Calculated properties

Y4SiGeS2 (I-4m2, tetragonal), (100) facet, 8.5 Å thick film by r²SCAN -> theoretical E_g 0.00 eV
Ru3Ir3Co (R3m) by r²SCAN -> volume per atom 13.5 Å3/atom
lithium hydrogen selenide (Cc, monoclinic), As atom occupying a Se lattice site (As_Se), 1/24 substitution by r²SCAN -> M_tot per cell 1 μ_B
Cd4SSe3 (Amm2, orthorhombic), neutral Se-on-S antisite defect (Se_S), simulation box of 32 atoms by r²SCAN -> average outward movement of the atoms coordinating the defect site 0.085 Å, largest displacement of a host atom 0.094 Å
Ti3Ir2Zn3 (P-62m), neutral Ir-on-Ti antisite, 24-atom cell by HSE06 -> DOS near E_F (about ±0.4 eV) 0.408 states/eV per atom
gallium tantalate (Cmmm, orthorhombic), N atom occupying an O lattice site (N_O) (next to 1 Ga and 2 Ta), 1/16 substitution by PBEsol -> M_tot per cell 1 μ_B, maximum local spin moment 0.551 μ_B
Mg2HgZnSeS3 (Cm, monoclinic) by HSEsol -> theoretical E_g 2.53 eV
Sb4In2Se3S5Cl2 (P1, triclinic) by PBEsol -> conduction-band effective mass 0.22 m_0
Zr-Ta-Co-Ni compound ZrTaCo3Ni (R3m, rhombohedral) by BEEF-vdW -> net magnetization 0.13 μ_B/atom
hexagonal-diamond germanium, Ru substitutional (Ru_Ge), 1/48 substitution by LDA (remark: doubtful: it includes the strain energy of another functional's geometry) -> energy of substitution 1.40 eV
potassium sodium yttrium chloride KNa2YCl6 (R3, rhombohedral) by HSE06 -> volume per atom 28.8 Å3/atom
YbPt2B (P6222), (11-20) surface, 6.2 Å film by PET-OMat-S (machine-learned potential) -> γ_surf 1.55 J m⁻²
HfGeSiN4 (I2_12_12_1, orthorhombic), Al atom occupying a Si lattice site (Al_Si), 1/4 substitution by r²SCAN -> lattice parameter a 6.083 Å, b 6.953 Å, c lattice constant 7.462 Å, ⟨d_NN⟩ (dopant site, 4-fold coordination) 1.861 Å, change in cell volume per atom 1.462 %
La5AlSe8 (I-4), neutral Se vacancy (site 2 of 2), 28-atom cell, from the pure elements by PBEsol -> defect formation enthalpy ΔH_f 3.73 eV
La3Pt2In3 (P-62m), Ca substituting for La, 1 in 9 by HSE12s -> DOS near E_F (about ±0.4 eV) 0.531 states/eV per atom
barium lanthanum tin oxide BaLa2SnO6 (P2_1/c, monoclinic), (001) facet, 13.1 Å thick film by HSE06 -> theoretical minimum vertical band gap 3.751 eV
La-Zn-In compound La3ZnIn2 (P-3m1, trigonal) by N12 (remark: doubtful: it includes the strain energy of another functional's geometry) -> formation energy from the elements -0.45 eV/atom
magnesium molybdenum nitride Mg3MoN4 (Pmn2_1, orthorhombic) by RS-DDH -> theoretical widest gap in the density of states around E_F 4.573 eV, theoretical HOMO-LUMO gap 4.573 eV
dizirconium silicide (I4/mcm, tetragonal), Sb atom occupying a Zr lattice site (Sb_Zr), 1/16 substitution by AM05 (remark: doubtful: it includes the strain energy of another functional's geometry) -> energy of substitution 1.25 eV
MgScCu2 (Fm-3m) by HSE06 -> DOS near E_F (about ±0.4 eV) 0.537 states/eV per atom
CsHBr2 (I4/mcm, tetragonal) by vdW-DF3-opt2 -> bulk modulus 13 GPa
La6GeBi2Te3 (C2/m) by HSE06 -> DOS near E_F (about ±0.4 eV) 0.310 states/eV per atom
Co-Pt-Ni compound CoPtNi3 (I4mm, tetragonal) by TM (remark: doubtful: it includes the strain energy of another functional's geometry) -> formation energy from the elements 0.01 eV/atom
V-Ga-Sn compound V12Ga3Sn (Pmmm, orthorhombic), neutral vanadium-on-Ga antisite defect (site 2 of 2), 32-atom cell, chemical potentials of the pure elements by r²SCAN -> defect formation enthalpy ΔH_f 0.51 eV